Simulation summary

Task: estimate the AM05 result for ScUCo3Ge (P63mc).
Answer: density of states N(E) averaged over approximately E<sub>F</sub> ± 0.4 eV 1.171 states/eV per atom and mixing enthalpy with respect to P63/mmc U<sub>2</sub>Co<sub>3</sub>Ge and P63/mmc Sc<sub>2</sub>Co<sub>3</sub>Ge 67.75 meV atom⁻¹

Q: What does HISS give for a Ti substitutional on Zr (Ti<sub>Zr</sub>) (next to 3 Mg, 3 Sc and 6 Zr) in monoclinic Mg<sub>3</sub>ScZr<sub>2</sub> (C2/m) (1 in 12)?
A: The density of states N(E) averaged over approximately E<sub>F</sub> ± 0.4 eV is 0.705 states/eV per atom.

Task: estimate the HSE06 hybrid DFT result for a neutral In vacancy in NbAgIn2 (P4/mmm) (32-atom cell).
Answer: density of states N(E) averaged over approximately E<sub>F</sub> ± 0.4 eV 0.290 states/eV per atom

Task: estimate the r2SCAN meta-GGA result for tetragonal MgNiSi<sub>3</sub> (I4mm).
Answer: density of states N(E) averaged over approximately E<sub>F</sub> ± 0.4 eV 0.313 states/eV per atom

Task: estimate the DFT (PBEsol) result for monoclinic Ba<sub>5</sub>TaN<sub>4</sub>F<sub>2</sub> (Cm) (remark: doubtful: it relaxed to a cell whose proportions differ from the given one's by over 8%).
Answer: density of states N(E) averaged over approximately E<sub>F</sub> ± 0.4 eV 0.252 states/eV per atom

Q: What does WC give for a neutral vacancy on the Ti sublattice (V<sub>Ti</sub>) in tetragonal TiNb<sub>2</sub>Ge<sub>2</sub> (P4/mbm) (30-atom cell)?
A: The density of states N(E) averaged over approximately E<sub>F</sub> ± 0.4 eV is 0.490 states/eV per atom.

Task: estimate the HSE06 hybrid DFT result for a neutral vacancy on the Zr sublattice (V<sub>Zr</sub>) (site 2 of 2) in hexagonal MgZr<sub>6</sub>Sn (P-6m2) (24-atom cell).
Answer: density of states N(E) averaged over approximately E<sub>F</sub> ± 0.4 eV 0.679 states/eV per atom

Task: estimate the r2SCAN meta-GGA result for a neutral vacancy on the Ta sublattice (V<sub>Ta</sub>) in rhombohedral Ta<sub>3</sub>W<sub>2</sub>Mo<sub>3</sub> (R-3m) (32-atom cell).
Answer: density of states N(E) averaged over approximately E<sub>F</sub> ± 0.4 eV 0.656 states/eV per atom